DFT results

alpha-titanium nitride iodide, oxygen dopant on an iodine site / DFT-HSE06 / (0/-1) defect level above the top of the valence band 0.00 eV / (0/-1) defect level below the bottom of the conduction band 0.55 eV
Y2SiO5 (P21/c), O vacancy, site 4e at 0.29 0.07 0.34 / r2SCAN with HSE06 band edges / full width at half maximum of the emission band at 300 K for electron capture at charge +1 0.75 eV
Zr5Sn3Se (P63/mcm), (0001) surface, ending in Zr2Se over Zr3Sn3 and, on the other side, ending in Zr3Sn3 over Zr2Se / DFT-r2SCAN / mean specific surface energy 1.46 J m⁻² / tensile surface stress averaged over both faces and all in-plane directions 1.2 N/m
CaMg3(CO3)4 (R32), missing oxygen atom, 18f (0.01, 0.21, 0.18), growth conditions giving the lowest defect formation energy / r2SCAN with HSE06 band edges (remark: further charges may be stable) / energy of defect formation with the Fermi level at the gap centre 2.48 eV
V2S3 (P-1), (010) surface, ending in VS2 over V2S2 / DFT-r2SCAN / surface formation energy 0.8 J m⁻²
hafnia (Pbca), v_O migration, ion charge: -2, path: the easiest / r2SCAN on a learned potential's paths / migration barrier E_m 0.73 eV
copper (Fm-3m), dilute Si solute / DFT-r2SCAN (remark: it replaces Cu) / enthalpy of solution from the pure element -0.22 eV / dissolution energy at saturation 0.18 eV / volume change ΔV 0.4 Å³ per solute atom / strongest impurity–vacancy binding energy (vacancy on a neighbouring site) 0.13 eV
La3InO6 (Cmc21), lanthanum self-interstitial / r2SCAN with HSE06 band edges (remark: further charges may be stable) / ZPL energy for hole capture by the +1 charge state 2.63 eV / reorganization energy for hole capture by the q = +1 defect 1.10 eV / avg. phonon energy (h⁺ capture at q = +1) 41 meV / Huang–Rhys factor (lower bound) for hole capture in the +1 charge state 27.2 / classical activation energy for non-radiative capture of a hole by the defect with charge +1 0.53 eV / E_em (radiative h⁺ capture, initial charge +1) 1.53 eV
CuMg2GaS4 (I-42m), N on S's site / r2SCAN with HSE06 band edges (remark: further charges may be stable) / (0/-1) defect level above the top of the valence band 1.04 eV / (0/-1) defect level below the bottom of the conduction band 1.92 eV
sodium perrhenate (I41/a), (101) surface, Na termination above O, from the bulk band edges / DFT-HSE06 / VBM depth below vacuum 8.2 eV
YSi3N5 (P212121), Zr on Y's site, in the growth that favours it most / r2SCAN with HSE06 band edges / E_form at the VBM (q = +1) -1.02 eV / E_form at the VBM (q = 0) 2.35 eV / E_form at the VBM (q = -1) 6.54 eV / E_form at the VBM (q = -2) 11.01 eV / E_form at the VBM (q = -3) 15.77 eV
HfTiN2 (I41/amd), Hf and Ti on each other's sites, charge: 0 / DFT-r2SCAN / antisite pair formation energy (nearby sites) -0.03 eV
Ba4Al3Ge5 (P-6m2), (0001) surface, ending in Ba over AlGe and Ba and, on the other side, ending in AlGe over Ba / DFT-r2SCAN / mean specific surface energy 0.83 J m⁻² / tensile surface stress averaged over both faces and all in-plane directions 0.7 N/m
Ba4PtTi2O10 (Cmce), (010) surface, BaO termination above Ti, from the bulk band edges / DFT-r2SCAN / VBM depth below vacuum 3.3 eV
Y2ZnS4 (Pnma), zinc antisite on the yttrium site, Wyckoff position 4a (0, 0, 0) / r2SCAN with HSE06 band edges / no. of unpaired e⁻ (charge +3) 0.00 / no. of unpaired e⁻ (charge 0) 1 / no. of unpaired e⁻ (charge -1) 0.00
BaZn5 (Cmcm), (001) surface, 2 Zn termination above BaZn3 / DFT-r2SCAN / E_vac − E_F 3.7 eV